Computed values

## SrPd5 (P6/mmm)
HSE06 results
lowest q = 0 optical phonon frequency ν_opt (minus sign if imaginary): 51.05 cm^-1

## HgTe (F4̄3m), +2.4% biaxial strain parallel to (001), zero out-of-plane strain
SOGGA results
ΔE vs. the undeformed cell: 10.57 meV atom⁻¹
average in-plane normal stress (+ tensile, − compressive): 1.970 GPa